Computed values

tetragonal ZrAu2 intermetallic in I4/mmm, tetragonal / LAK / spin moment of Zr: 0.23 μB